Simulation summary

Task: estimate the optB88-vdW result for a sheet of Sb2Te3 (R-3m) (2-layer).
Answer: electron affinity χ 4.52 eV

Q: What does PBE give for the (11-20) InBP2 surface (R3m) (slab thickness = 3.7 Å)?
A: The electron affinity χ is 4.19 eV.

Q: What does PBE give for the (110) SnPtSe4 surface (Imma) (slab thickness = 8.2 Å)?
A: The electron affinity χ is 5.13 eV.

Q: What does r2SCAN give for the (10-10) 4H-Ge surface (3.5 Å layer with hydrogen surface passivation)?
A: The electron affinity χ is 3.09 eV.

Q: What does PBE+D3(BJ) give for a sheet of 4H-SnS2 (P63mc) (2 layers)?
A: The electron affinity χ is 5.29 eV.
When SnS2 (P-3m1) is measured, the electron affinity is 4.16 eV (single crystal, 300 K, slight surface contamination, possible band bending, XPS and IPES).

Q: What does PBE+D3(BJ) give for the (110) c-BAs surface (slab thickness = 13.5 Å)?
A: The electron affinity χ is 4.77 eV.

Q: What does r²SCAN+rVV10 give for a sheet of ordered MoS0.5Se1.5 (Cm) (3-layer) (remark: doubtful)?
A: The electron affinity χ is 3.89 eV.

Q: What does PBE give for the (11-20) surface of YScAlN3 (P3m1) (9.5 Å film)?
A: The electron affinity χ is 2.16 eV.